First-principles data

O-vacancy–S complex near the interface of HfO2 on SiO2 on Si(001), 0.1 Å into the amorphous SiO2 from interface 1, the upper (001) face of Si against SiO2 | HSE06 (remark: one site in one model; includes a wider rearrangement of the stack; not checked against measurements) | passivation reaction energy (negative if exothermic) exchanging atoms with orthorhombic S8 (Fermi level at mid-gap of Si): -0.86 eV | passivation energy using H2S, liberating H2, negative when exothermic, with EF at gap centre of Si: -0.44 eV
an O vacancy with added S near the interface of amorphous HfO2 on amorphous InGaZnO4, 5.7 Å into the amorphous HfO2 from interface 1 | HISS (remark: one site in one model; a lower structure may be missing; the passivant doesn't stay bonded at the defect; includes a wider rearrangement of the stack; an unsure charge correction; not checked against measurements) | passivation reaction energy (negative if exothermic) exchanging atoms with orthorhombic S8, Fermi level at mid-gap of amorphous InGaZnO4: -7.20 eV | passivation energy, H2S in and H2 out, exothermic < 0, Fermi level at amorphous InGaZnO4 mid-gap: -6.71 eV
an As dangling bond (backed by one As, one Ga and one In) with added S near the interface of Al2O3 on As-terminated In0.5Ga0.5As(001), 0.9 Å into the In0.5Ga0.5As from interface 1, the upper As-terminated (001) face of In0.5Ga0.5As against Al2O3 | r2SCAN (remark: one site in one model; the site was built around H, so may be tight; a lower structure may be missing; the passivant also bonds to other atoms; not checked against measurements) | passivation reaction energy (negative if exothermic) exchanging atoms with orthorhombic S8 (Fermi level at mid-gap of In0.5Ga0.5As): -0.99 eV | passivation reaction energy (negative if exothermic) from H2S, releasing H2 (Fermi level at mid-gap of In0.5Ga0.5As): -0.71 eV
added S atom at a regular Si-Si bond near the Si4O5N2/Si(001) interface, 1.0 Å into the Si from interface 1 | HISS (remark: one site in one model; not checked against measurements) | passivation reaction energy (negative if exothermic) exchanging atoms with orthorhombic S8 (Fermi level at mid-gap of Si): -0.88 eV | passivation energy using H2S, liberating H2, negative when exothermic, with EF at gap centre of Si: -0.38 eV